DFT results

HSE06 run on BeO (space group P42/mnm, No. 136) (remark: doubtful: it includes the strain energy of another functional's geometry) finished: formation energy = -2.85 eV per atom; vs experimental value: BeO (P63mc): formation enthalpy = -143.1 kcal/mol (298 K)
r2SCAN+D3(BJ) run on HfTi2S5Se (space group P3m1, No. 156) finished: formation energy = -1.63 eV per atom